First-principles data

Formula	Space group	Method	C13 [GPa]	C33 [GPa]	C44 [GPa]	Poisson's ratio (Hill)
AlAsSiS	#156	rev-vdW-DF2	11.91	28.59	7.97	0.247